Calculated properties

Q: What does r2SCAN on HSE06 geometries give for a calcium dopant on an aluminum site (Ca_Al) in corundum (aluminium oxide) (charge +2, spin 3/2, about C3 symmetry) (remark: the ground state is unsure)?
A: The net spin on all the Al atoms is -0.04 electrons, the net spin on all the Ca atoms is 0.04 electrons and the net spin on all the O atoms is 3.00 electrons.

Task: estimate the PBEsol on HSE06 geometries result for a hydrogen–germanium defect pair (H_i–Ge_Al) in aluminum nitride (charge +1, spin 1/2, about Cs symmetry) (remark: this charge is never the stable one).
Answer: net spin on all the Al atoms 0.10 electrons, net spin on all the Ge atoms 0.00 electrons, net spin on all the H atoms 0.49 electrons and net spin on all the N atoms 0.41 electrons